Simulation summary

At the DFT-HSE06 level, osmium sesquisilicide (Os₂Si₃) [#60] shows a computed direct gap Eg^dir of 1.43 eV. Experimentally, Os2Si3 (Pbcn) has a band gap of 2.3 eV (Ru2Si3 type, orthorhombic, 300 K, direct). According to DFT-HSE06, Sn5TeS4 [Cc] has a computed direct gap Eg^dir of 1.54 eV. At the DFT-HSE06 level, Pb5Bi2Te8 [C2/m] shows a computed direct gap Eg^dir of 0.15 eV. According to HSE06+D3, Ag₂PtO₂ [#71] has a computed direct gap Eg^dir of 2.17 eV, a D_calc of 10.91 g/cm³ and an energy above the lowest-energy combination of other phases of 134 meV/atom.